Calculated properties

Q: What does rigid-ion Morse (force field) give for Li2BaGeO4(100) (I-42m, No. 121) (5.4 Å thick film)?
A: The surface energy is 0.84 J/m².